DFT results

gaseous CrO2F⁻ (triplet, anion of: fluorodioxochromium) was studied in r2SCAN-D4//ωB97X-D3(BJ) (remark: the singlet is spin-contaminated, so the true gap may differ much), where its electronic energy of the singlet relative to the triplet equals 0.19 eV. gaseous RhO⁺ (triplet, cation of: rhodium monoxide) was studied in r2SCAN-D4//ωB97X-D3(BJ) (remark: the singlet is spin-contaminated, so the true gap is probably about twice this), where its electronic energy of the singlet relative to the triplet equals 0.36 eV. Within PBE0-D3(BJ)//ωB97X-D3(BJ), gaseous TaMe (name: methyltantalum) (remark: the singlet is spin-contaminated, so the true gap is probably about twice this) is found to have an electronic energy of the singlet relative to the triplet of 0.24 eV. Within B2GP-PLYP-D3(BJ)//ωB97X-D3(BJ), gaseous V(NEtMe)2⁺ (triplet, cation of: bis(ethylmethylamido)vanadium) (remark: the singlet is spin-contaminated, so the true gap is probably about twice this) is found to have an electronic energy of the singlet relative to the triplet of 0.45 eV. Within r2SCAN-D4//ωB97X-D3(BJ), gaseous TaClBr2 (name: dibromochlorotantalum) (remark: the singlet is spin-contaminated, so the true gap may differ much; a ground state's spin is unsure) is found to have an electronic energy of the singlet relative to the triplet of 0.02 eV. gaseous IrCp(N2) (name: (cyclopentadienyl)(dinitrogen)iridium) was studied in B2GP-PLYP-D3(BJ)//ωB97X-D3(BJ) (remark: the singlet is spin-contaminated, so the true gap is probably about twice this), where its electronic energy of the singlet relative to the triplet equals 0.13 eV. gaseous ZrH⁺ (triplet, cation of: zirconium monohydride) was studied in ωB97M-V//ωB97X-D3(BJ) (remark: the singlet is spin-contaminated, so the true gap is probably about twice this), where its electronic energy of the singlet relative to the triplet equals 0.22 eV. gaseous Si(NH2)⁻ (triplet, anion of: amidosilicon) was studied in B2GP-PLYP-D3(BJ)//ωB97X-D3(BJ) (remark: the singlet is spin-contaminated, so the true gap may differ much; a ground state's spin is unsure; the ion is at best metastable), where its electronic energy of the singlet relative to the triplet equals 0.08 eV. Within PBE0-D3(BJ)//ωB97X-D3(BJ), gaseous WF2Cl⁺ (triplet, cation of: chlorodifluorotungsten) (remark: the singlet is spin-contaminated, so the true gap may differ much; a ground state's spin is unsure) is found to have an electronic energy of the singlet relative to the triplet of 0.15 eV. gaseous PdO2 (name: palladium dioxide) was studied in ωB97M-V//ωB97X-D3(BJ) (remark: the singlet is spin-contaminated, so the true gap may differ much; a ground state's spin is unsure; spin-contaminated), where its electronic energy of the singlet relative to the triplet equals 0.14 eV. gaseous W(PF3)2 (name: bis(trifluorophosphine)tungsten) was studied in ωB97M-V//ωB97X-D3(BJ) (remark: the singlet is spin-contaminated, so the true gap may differ much), where its electronic energy of the singlet relative to the triplet equals 0.22 eV. gaseous Ru(Me-amd)(CO)⁻ (triplet, anion of: carbonyl(N,N'-dimethylacetamidinato)ruthenium) was studied in PBE0-D3(BJ)//ωB97X-D3(BJ) (remark: the singlet is spin-contaminated, so the true gap may differ much), where its electronic energy of the singlet relative to the triplet equals 0.19 eV. gaseous NbO⁺ (triplet, cation of: niobium monoxide) was studied in B2GP-PLYP-D3(BJ)//ωB97X-D3(BJ) (remark: the singlet is spin-contaminated, so the true gap is probably about twice this), where its electronic energy of the singlet relative to the triplet equals 0.24 eV. gaseous MoO(OEt)⁻ (triplet, anion of: ethoxooxomolybdenum) was studied in B2GP-PLYP-D3(BJ)//ωB97X-D3(BJ) (remark: the singlet is spin-contaminated, so the true gap is probably about twice this), where its electronic energy of the singlet relative to the triplet equals 0.28 eV. gaseous MoOBr3⁻ (triplet, anion of: tribromooxomolybdenum) was studied in PBE0-D3(BJ)//ωB97X-D3(BJ) (remark: the singlet is spin-contaminated, so the true gap is probably about twice this), where its electronic energy of the singlet relative to the triplet equals 0.27 eV. Within B2GP-PLYP-D3(BJ)//ωB97X-D3(BJ), gaseous Al(NH3)⁻ (triplet, in loosely held pieces, anion of: amminealuminium) (remark: the singlet is spin-contaminated, so the true gap is probably about twice this) is found to have an electronic energy of the singlet relative to the triplet of 0.13 eV. gaseous RuH3⁺ (triplet, rearranged, cation of: ruthenium trihydride) was studied in PBE0-D3(BJ)//ωB97X-D3(BJ) (remark: the singlet is spin-contaminated, so the true gap is probably about twice this), where its electronic energy of the singlet relative to the triplet equals 0.30 eV. gaseous IrI4⁻ (triplet, anion of: iridium tetraiodide) was studied in ωB97M-V//ωB97X-D3(BJ) (remark: a ground state's spin is unsure), where its electronic energy of the singlet relative to the triplet equals 0.17 eV. Within B2GP-PLYP-D3(BJ)//ωB97X-D3(BJ), gaseous IrMeCl⁺ (triplet, cation of: chloro(methyl)iridium) (remark: the singlet is spin-contaminated, so the true gap is probably about twice this) is found to have an electronic energy of the singlet relative to the triplet of 0.25 eV. Within ωB97M-V//ωB97X-D3(BJ), gaseous CoH(CO)2 (name: dicarbonylhydridocobalt) (remark: the singlet is spin-contaminated, so the true gap may differ much) is found to have an electronic energy of the singlet relative to the triplet of 0.44 eV. gaseous PbF⁻ (triplet, anion of: lead monofluoride) was studied in PBE0-D3(BJ)//ωB97X-D3(BJ) (remark: the singlet is spin-contaminated, so the true gap is probably about twice this), where its electronic energy of the singlet relative to the triplet equals 0.23 eV. gaseous NiCp2 (name: bis(cyclopentadienyl)nickel) was studied in PBE0-D3(BJ)//ωB97X-D3(BJ) (remark: the singlet is spin-contaminated, so the true gap is probably about twice this), where its electronic energy of the singlet relative to the triplet equals 0.41 eV. Within r2SCAN-D4//ωB97X-D3(BJ), gaseous BH(AsH3) (name: (arsine)hydridoboron) (remark: a ground state's spin is unsure; a species has a lower, rearranged form; the neutral has a lower form) is found to have an electronic energy of the singlet relative to the triplet of 0.39 eV. Within PBE0-D3(BJ)//ωB97X-D3(BJ), gaseous NbBr3 (name: niobium tribromide) (remark: the singlet is spin-contaminated, so the true gap is probably about twice this) is found to have an electronic energy of the singlet relative to the triplet of 0.25 eV. gaseous WMe3⁺ (triplet, cation of: trimethyltungsten) was studied in B2GP-PLYP-D3(BJ)//ωB97X-D3(BJ) (remark: the singlet is spin-contaminated, so the true gap may differ much; a ground state's spin is unsure), where its electronic energy of the singlet relative to the triplet equals 0.12 eV. Within PBE0-D3(BJ)//ωB97X-D3(BJ), gaseous Si(OSiH3)⁻ (triplet, anion of: (siloxo)silicon) (remark: the singlet is spin-contaminated, so the true gap is probably about twice this) is found to have an electronic energy of the singlet relative to the triplet of 0.20 eV. gaseous Mo(MeCp)(CO)2⁺ (triplet, cation of: dicarbonyl(methylcyclopentadienyl)molybdenum) was studied in r2SCAN-D4//ωB97X-D3(BJ) (remark: the singlet is spin-contaminated, so the true gap may differ much; a ground state's spin is unsure), where its electronic energy of the singlet relative to the triplet equals 0.04 eV. Within PBE0-D3(BJ)//ωB97X-D3(BJ), gaseous WOCl⁻ (triplet, anion of: chlorooxotungsten) (remark: the singlet is spin-contaminated, so the true gap is probably about twice this; a ground state's spin is unsure) is found to have an electronic energy of the singlet relative to the triplet of 0.26 eV. Within ωB97M-V//ωB97X-D3(BJ), gaseous TaHF⁻ (triplet, anion of: fluorohydridotantalum) (remark: the singlet is spin-contaminated, so the true gap is probably about twice this) is found to have an electronic energy of the singlet relative to the triplet of 0.33 eV. gaseous WO(NH2)⁺ (triplet, cation of: amidooxotungsten) was studied in ωB97M-V//ωB97X-D3(BJ) (remark: the singlet is spin-contaminated, so the true gap may differ much; a ground state's spin is unsure), where its electronic energy of the singlet relative to the triplet equals 0.14 eV. Within ωB97M-V//ωB97X-D3(BJ), gaseous MoCl4(NCMe)2 (name: bis(acetonitrile)tetrachloromolybdenum) (remark: the singlet is spin-contaminated, so the true gap is probably about twice this) is found to have an electronic energy of the singlet relative to the triplet of 0.33 eV. gaseous Ru(PMe3) (name: (trimethylphosphine)ruthenium) was studied in r2SCAN-D4//ωB97X-D3(BJ) (remark: the singlet is spin-contaminated, so the true gap is probably about twice this), where its electronic energy of the singlet relative to the triplet equals 0.11 eV.